First-principles data

1. hexagonal RhCu3Ga3 (space group P6_3/m): r2SCAN CIELAB lightness L* 76, colour parameter a* 5, b* -2, C* value in CIELAB color space 5
2. tetragonal LaPdAsO (space group P4/nmm): r2SCAN La 5d projected DOS at the Fermi level (states/eV per La atom) 0.16, La 4f projected DOS at the Fermi level (states/eV per La atom) 0.060, Pd 4d projected DOS at the Fermi level (states/eV per Pd atom) 0.43, As 4s projected DOS at the Fermi level (states/eV per As atom) 0.016, As 4p projected DOS at the Fermi level (states/eV per As atom) 0.67, O 2p projected DOS at the Fermi level (states/eV per O atom) 0.044
3. cubic Fr2KAuF6 (space group Fm-3m): r2SCAN Au spin moment magnitude (with SOC) 1.00 Bohr magnetons
4. orthorhombic ZnNiHfO4 (space group Imma): r2SCAN+U effective mass of electrons 0.39 m0
5. monoclinic BiPdIn2S6 (space group P2_1/m): HSE06 theoretical E_gap 0.00 eV
6. monoclinic Li4PbRhO6 (space group C2): HSE06 theoretical smallest direct gap 1.59 eV
7. CsMnAmSe3 (space group Cmcm): r2SCAN+rVV10 effective mass of electrons 6.80 m0
8. tetragonal Pt5AlSb (space group P4/mmm): r2SCAN nearest-neighbour Pt–Sb distance 2.70 Å, nearest-neighbour Pt–Al distance 2.74 Å, shortest Pt–Pt distance 2.74 Å